compound & system & functional & remark & oxygen-17 quadrupolar coupling C_Q [MHz] \\
\hline
reduced-density amorphous InGaZnO$_4$ (ρ = 5.24 g cm⁻³) & O atom (bonded to 1 In and 2 Ga; 3.87 Å from the defect) at interstitial H (charge -1; as a hydroxyl; nearest metals Zn at 2.5 Å, In at 2.7 Å, In at 2.7 Å, Zn at 3.1 Å and In at 3.3 Å) & LAK on r2SCAN geometries & such values missed their lab check; a learned potential made the glass; it may ionize in a larger cell; metals trap two of the electrons, and in HSE06 such forms are almost never as stable as charge +1; includes a lasting rearrangement of the glass & 4.54 \\